Computed values

| formula | symmetry | method | result |
|---|---|---|---|
| BaTiTeO6 | P-31c | r2SCAN | ρ_calc 4.99 g cm⁻³; energy relative to competing phases -47 meV per atom; cohesion energy 5.34 eV per atom |
| AcInO3 | Pnma | HSE06 | heat of formation -2.57 eV per atom |